According to r²SCAN+rVV10, C<sub>10</sub>H<sub>6</sub>Cl<sub>6</sub>N<sub>2</sub>Zn (P-4b2, no. 117) has an electron mass (in the ab plane) of 3.2 m_e and an electron mass (along c) of 1.7 m_e.
According to r2SCAN meta-GGA, EuZnGe (P6<sub>3</sub>/mmc, no. 194) has a permittivity at 633 nm (ε1) of 6.1 and a permittivity at 633 nm (ε2) of 19.